Computed values

crystal, space group, case, theory, electron affinity [eV]
orthorhombic NaSnBr3, Cmc21, "two-dimensional (2D) nanosheet, 2-layer", rVV10, 4.3
orthorhombic FrCuO(100) surface, Cmcm, film 9.1 angstroms in thickness, HSE06, 1.6
orthorhombic Na2PtS2(010) surface, Immm, film 6.6 angstroms in thickness, HSE06, 2.9
trigonal CdZn2S2Te(11-20) surface, P3m1, film 6.1 angstroms in thickness, SG4, 3.7
orthorhombic NiMoO4(110) surface, Cmcm, film 14.1 angstroms in thickness, r2SCAN, 4.1
CaBiS2Cl, C2/m, "(100) surface, 13.2 Å film", HSE06, 3.9
triclinic BaVSn2F8(010) surface, P-1, film 5.5 angstroms in thickness, HSE06, 1.9
tetragonal ordered Ba0.5Sr0.5ZrO3(100) surface, I-42m, film 11.6 angstroms in thickness, PBEsol, 2.4